DFT results

SnSi2 (C2/m)
functional: PET-OMat-S (machine-learned potential)
directionally averaged lattice thermal conductivity κL at 300 K: 27.94 W/(m K)
Tr(κL)/3 at 300 K with zero isotopic mass variance: 30.31 W/(m K)